First-principles data

At the r2SCAN level, a Ga atom (bonded to 5 O at 1.84 to 2.07 Å) in amorphous InGaZnO4 of low density (4.75 g/cm³) (defect-free, quenched sample 5) (remark: such values missed their lab check; a learned potential made the glass) shows a ⁷¹Ga quadrupolar coupling constant C_Q of -9.8 MHz and an EFG asymmetry parameter η of 0.22.
According to HSE06 on r²SCAN geometries, a Ga atom (bonded to 4 O at 1.80 to 1.89 Å) (the higher in coupling of 2 such) in Ga$_{2}$O$_{3}$ with an amorphous structure (quenched structure 3, no defects) (remark: such values missed their lab check; a learned potential made the glass) has a ⁷¹Ga quadrupolar coupling constant C_Q of 24.3 MHz.
At the LAK on r²SCAN geometries level, a Ga atom (bonded to 4 O at 1.80 to 1.89 Å) (the 4th highest in coupling of 4 such) in amorphous phase of In-Ga-Zn-O with 1:3:2 cation stoichiometry (quenched structure 4, no defects) (remark: such values missed their lab check; a learned potential made the glass) shows a ⁷¹Ga quadrupolar coupling constant C_Q of -20.0 MHz.
At the r2SCAN level, a Ga atom (bonded to 4 O; 2.66 Å from the defect) at interstitial H (charge -1; as H on metal; nearest metals Ga at 1.6 Å, Ga at 2.4 Å, Ga at 2.7 Å, Ga at 2.8 Å and Zn at 3.4 Å) in amorphous phase of In-Ga-Zn-O with 1:2:1 cation stoichiometry (remark: such values missed their lab check; a learned potential made the glass; usually not the lowest form at this charge) shows a ⁷¹Ga quadrupolar coupling constant C_Q of 12.9 MHz and an EFG asymmetry parameter η of 0.24.
According to HSE06 on r²SCAN geometries, a Ga atom (bonded to 4 O; 2.98 Å from the defect) at an O vacancy (charge +2; the missing O was bonded to 1 Ga and 2 Zn; nearest metals Zn at 2.4 Å, Zn at 2.5 Å, Ga at 3.0 Å, Zn at 3.6 Å and Zn at 3.6 Å) in amorphous phase of In-Ga-Zn-O with 1:1:2 cation stoichiometry (remark: such values missed their lab check; a learned potential made the glass) has a ⁷¹Ga quadrupolar coupling constant C_Q of 21.9 MHz.
At the LAK on r²SCAN geometries level, a Ga atom (bonded to 4 O; 2.34 Å from the defect) at interstitial H (charge -1; as H on metal; nearest metals Zn at 1.6 Å, Zn at 1.7 Å, Ga at 2.3 Å, Zn at 2.9 Å and Zn at 3.0 Å) in amorphous In-Ga-Zn oxide (In:Ga:Zn = 1:3:6) (remark: such values missed their lab check; a learned potential made the glass; usually not the lowest form at this charge) shows a ⁷¹Ga quadrupolar coupling constant C_Q of -19.4 MHz.
At the HSE06 on r²SCAN geometries level, a Ga atom (bonded to 4 O; 3.48 Å from the defect) at interstitial H (charge -1; as H on metal; nearest metals Ga at 1.6 Å, In at 2.7 Å, Zn at 2.8 Å, In at 3.1 Å and Ga at 3.5 Å) in amorphous phase of In-Ga-Zn-O with 2:2:1 cation stoichiometry (remark: such values missed their lab check; a learned potential made the glass; usually not the lowest form at this charge; includes a lasting rearrangement of the glass) shows a ⁷¹Ga quadrupolar coupling constant C_Q of 22.4 MHz.